When CoNiP6 (space group C2/m) is calculated with r2SCAN meta-GGA, the worst-axis ρ0λ is 30.6 ×10⁻¹⁶ Ω m². When Rb2NaAgBr4 (space group Imma) is calculated with r2SCAN+rVV10, the DOS effective mass md* of the conduction band is 0.34 m_e, the CB effective density of states at 300 K is 5e+18 cm^-3, the E_CB2 − E_CB1 is 1.35 eV, the hole effective mass is 2.3 m_e, the valence-band density-of-states effective mass is 4.4 m_e and the effective density of states in the valence band at 300 K is 2.3e+20 cm^-3.